Calculated properties

r2SCAN+rVV10 gives La-doped polar orthorhombic ZrO₂ (Pca2₁) with La on 6.25% of cation sites and charge-compensating vacancies on 1.56% of O sites ((001) film at -1% biaxial strain, one quasi-random Zr30La2O63 cell, uniform polarization reversal through the tetragonal structure) (remark: not checked against measurements; the reversed state isn't stable) a barrier to reach the tetragonal phase of 28.9 meV per formula unit.
r2SCAN+rVV10 gives Eu-doped polar orthorhombic ZrO₂ (Pca2₁) with Eu on 12.5% of cation sites and charge-compensating vacancies on 3.12% of O sites (stress-free, one quasi-random Zr28Eu4O62 cell, uniform polarization reversal through the tetragonal structure) (remark: not checked against measurements; a more distorted form of the stress-free polar phase is lower; the tetragonal structure is distorted; the reversed state isn't stable) a barrier to reach the tetragonal phase of 5.7 meV per formula unit.
r2SCAN+rVV10 predicts that Ga-doped polar orthorhombic Hf₀.₅Zr₀.₅O₂ (Pca2₁) with Ga on 12.5% of cation sites and charge-compensating vacancies on 3.12% of O sites ((001) film at +2% biaxial strain, one quasi-random Hf14Zr14Ga4O62 cell, uniform polarization reversal through the tetragonal structure) (remark: not checked against measurements; the polar phase is strongly distorted; the band's highest image may be no saddle; the tetragonal structure is distorted; the reversed state isn't stable) has a barrier to reach the tetragonal phase of 7.3 meV per formula unit.
r2SCAN+rVV10 gives K-doped polar orthorhombic Hf₀.₅Zr₀.₅O₂ (Pca2₁) with K on 6.25% of cation sites and charge-compensating vacancies on 4.69% of O sites (stress-free, one quasi-random Hf15Zr15K2O61 cell, uniform polarization reversal through the tetragonal structure) (remark: not checked against measurements; a more distorted form of the stress-free polar phase is lower; the tetragonal structure is distorted; the reversed state isn't stable) a barrier to reach the tetragonal phase of 28.7 meV per formula unit.